the study of doping limits (r2SCAN, against HSE06's band edges) run on Ag2ZnSnS4 (I-4) finished: p-type Fermi-level pinning energy above the valence-band maximum = 0.14 eV, n-type dopability limit below the conduction-band minimum (CBM) = 0.14 eV, larger of the n-type and p-type doping limits = 0.14 eV